First-principles data

Within PBEsol, TaRhCo₂ in No. 123 (remark: without LO-TO splitting) is found to have a top zone-centre optical mode of 258 cm⁻¹.
Within MACE-MPA-0 (machine-learned potential), ordered In₀.₂₅Al₀.₇₅P₀.₅As₀.₅ in No. 25 (under uniaxial strain of +1.6% in the [100] direction, other dimensions fixed) is found to have an elastic strain energy of 2.562 meV/atom and a uniaxial stress σ (positive in tension) of 2.172 GPa.